Computed values

The band of the Hf-O stretch of OH bonded to Hf (the highest in wavenumber of 3 such; one mode per cell) at the reacting site after the step O-HfCl(OH)2* + H2O → O-Hf(OH)3* + HCl (earlier: HfCl4 binds at O-H and loses Cl as HCl, then H2O replaces the grafted group's Cl with OH, releasing HCl (twice)) on (101) surface of α-cristobalite SiO2 with 4.9 Q³ silanols/nm² (in-plane cell area of 1.6 nm²) was studied in r²SCAN+rVV10 (remark: the product may have lower forms), where its mean internuclear distance r of the bonds taking part in the stretch equals 1.919 Å and its k_∥ (Cartesian, interatomic, along the bond) equals 24.9 eV/Å².